| compound | symmetry | system | method | remark | highest zone-center phonon [cm⁻¹] |
|---|---|---|---|---|---|
| Sr2AsI | #166 | under uniaxial strain of +1.5% in the [1-100] direction | DFT (PBEsol) | without LO-TO splitting | 152 |
| Cd2NiRh | #123 | - | MACE-MPA-0 (machine-learned potential) | doubtful: it relaxed to a cell whose proportions differ from the given one's by over 8%; without LO-TO splitting | 187 |
| Nb3Au2 | I4/mmm | -1.5% uniaxial strain along [100] | PET-OMat-S (machine-learned potential) | without LO-TO splitting | 232 |
| AlPt2MgCd | #119 | - | optPBE-vdW | without LO-TO splitting | 375 |
| Ga4Ti2Lu | #139 | under uniaxial strain of +2.4% in the [001] direction | r2SCAN meta-GGA | without LO-TO splitting | 293 |
| BaCaPd2O6 | Amm2 | - | r2SCAN meta-GGA | without LO-TO splitting | 636 |
| AuCuSc10 | #139 | - | PET-OMat-S (machine-learned potential) | without LO-TO splitting | 200 |
| Cu4PtCa | #187 | - | DFT (PBEsol) | without LO-TO splitting | 269 |